A two-dimensional structure of 4H-gallium(II) selenide (4 monolayers) was studied in MACE-MPA-0+D3(BJ) (machine-learned potential), where its cleaving energy equals 0.34 J/m2.

Within PBE+D3(BJ), a sheet of Bi5SbTe9 (Cm) (1 layer) is found to have a cleaving energy of 0.45 J/m2.

A two-dimensional structure of TiHfN2Cl2 (P21/m) (1L) was studied in MACE-MPA-0+D3(BJ) (machine-learned potential), where its cleaving energy equals 0.29 J/m2.

Within PBE+D3(BJ), a two-dimensional structure of AgP2BiSe6 (R-3) (2 monolayers) is found to have a cleaving energy of 0.38 J/m2.

A sheet of SnPtSe4 (C2/m) (1 layer) was studied in r2SCAN+D3(BJ)-ATM, where its cleaving energy equals 0.25 J/m2.

Within PBE+D3(BJ), a two-dimensional structure of Bi4S3Te3 (C2/m) (1L) is found to have a cleaving energy of 0.35 J/m2.

A sheet of Sb2S3 (R-3m) (1 layer) was studied in SevenNet-l3i5+D3(BJ) (machine-learned potential), where its cleaving energy equals 0.43 J/m2.

Within r2SCAN+D3(BJ), a two-dimensional structure of zirconium pentatelluride (ZrTe5) (Cmcm) (1L) is found to have a cleaving energy of 0.28 J/m2.